Simulation summary

At the r2SCAN+rVV10 level, the reaction Si-O + HF → Si-F + H-O of one molecule with one Si-O bond in Si32C16O48H32 model of organosilicate glass (SiCOH) in which one bridge in four is CH2 (at one 1.63 Å bond picked as typical, with the attacked Si bonded to 4 O, and the leaving O to 2 Si at an angle of 128° to the bond, in the product) (remark: the glass is a bond-switching model) shows a Bader atomic charge Q of the attacked silicon centre of 3.28 e, a Bader charge on the leaving O atom of -1.50 e, a net Bader charge on the reacting molecule's F of -0.85 e and an AIM charge on the hydrogen atom being transferred of 0.68 e.